Computed values

compound & symmetry & theory & remark & top zone-centre optical mode [1/cm] \\
\hline
BaNiCu2 & R3m & PET-OMat-S (machine-learned potential) & without LO-TO splitting & 231 \\